Computed values

Formula, Symmetry, System, Method, Result
Na3LiB4C4, "P-6m2, No. 187", -, GAM, elastic constant C44 41.15 GPa; highest zone-centre vibration of the computed cell 1107 cm⁻¹; Poisson's ratio (Hill average) 0.186
AgZn2Ga, "R3m, No. 160", -, MACE-MPA-0 (machine-learned potential), shear modulus (Hill average) 12.79 GPa; Young's modulus (Hill average) 35.92 GPa; elastic constant C11 74.98 GPa; elastic constant C12 52.80 GPa; elastic constant C13 52.57 GPa; elastic constant C33 101.2 GPa
NbMoSSe3, "Pmm2, No. 25", "neutral Mo on the Nb site (next to 6 Se), 24-atom cell", GFN1-xTB (tight binding), density of states within about 0.4 eV of the Fermi level 0.639 states/eV per atom
La2Zn2SiGe, C2221, -, GGA-PBEsol, density of states within about 0.4 eV of the Fermi level 0.552 states/eV per atom; shear modulus (Hill average) 57.21 GPa; Young's modulus (Hill average) 138.7 GPa; highest zone-centre vibration of the computed cell 341.2 cm⁻¹; energy of mixing from LaZnSi and LaZnGe in the I-4m2 structure 1.142 meV/atom; Poisson's ratio (Hill average) 0.212